DFT results

CuPt2Ni (R-3m) by r2SCAN => highest magnetic moment on any atom 1.04 Bohr magnetons, spontaneous magnetization 0.28 T, abs(P(E_F)) 47 %, ferromagnetic stabilization energy relative to the lowest competing magnetic order 39 meV per magnetic atom
Cr3Mn10Si5 (I4mm) by r2SCAN => highest magnetic moment on any atom 3.62 Bohr magnetons, spontaneous magnetization 0.16 T, abs(P(E_F)) 29 %
AuCu16La15O48 (Cm) by r2SCAN+U => highest magnetic moment on any atom 0.81 Bohr magnetons, spontaneous magnetization 0.00 T
TcWV6Cu4O24 (P21/c) by r2SCAN+U+rVV10 => highest magnetic moment on any atom 1.53 Bohr magnetons, spontaneous magnetization 0.00 T